DFT results

amorphous phase of In-Ga-Zn-O with 10:1:1 cation stoichiometry, O atom (bonded to 3 In at 2.05 to 2.09 Å), pristine, quenched model 2 by HSE06 on r²SCAN geometries (remark: such values missed their lab check; a learned potential made the glass) -> quadrupole coupling C_Q of ¹⁷O 5.29 MHz
amorphous phase of In-Ga-Zn-O with 1:3:6 cation stoichiometry, O atom (bonded to 1 Ga and 3 Zn; 3.28 Å from the defect) at an O vacancy holding two H (charge +2; as one H on metal and a hydroxyl; the missing O was bonded to 1 In, 1 Ga and 2 Zn; nearest metals Ga at 1.9 Å, Zn at 2.0 Å, Zn at 2.2 Å, In at 3.1 Å and Ga at 3.5 Å) by LAK on r²SCAN geometries (remark: such values missed their lab check; a learned potential made the glass) -> quadrupole coupling C_Q of ¹⁷O 3.69 MHz
amorphous phase of In-Ga-Zn-O with 2:1:1 cation stoichiometry, O atom (bonded to 2 In and 1 Ga; 3.53 Å from the defect) at interstitial H (charge -1; as a hydroxyl; nearest metals Ga at 2.4 Å, Zn at 2.5 Å, In at 2.6 Å, Zn at 2.7 Å and Ga at 3.1 Å) by r2SCAN (remark: such values missed their lab check; a learned potential made the glass; metals trap two of the electrons, and in HSE06 such forms are almost never as stable as charge +1; includes a lasting rearrangement of the glass) -> quadrupole coupling C_Q of ¹⁷O 4.99 MHz, field-gradient asymmetry η 0.17
low-density amorphous structure of InGaZnO4 at 4.75 grams per cubic centimetre, O atom (bonded to 4 Zn; 3.62 Å from the defect) at an O vacancy (charge +2; the missing O was bonded to 1 In and 2 Ga; nearest metals In at 2.5 Å, Ga at 2.6 Å, Ga at 2.8 Å, Zn at 3.3 Å and Zn at 3.3 Å) by HSE06 on r²SCAN geometries (remark: such values missed their lab check; a learned potential made the glass) -> quadrupole coupling C_Q of ¹⁷O 2.89 MHz